B impurity at the coincidence-matched Mo(110)/bilayer-graphene heterointerface, one solute atom in 1.12 nm², cells matched 16:22 at the surfaces, in-plane twist 6.2°, graphene strains -0.1% and -2.6%
functional: RPBE+D4
remark: not checked against measurements; an idealized interface, with no sites tried inside the graphene; its dispersion energy is unsure; its electronic state is unsure
segregation energy from an interstitial site in bulk Mo (negative if bound) (most stable site): -1.64 eV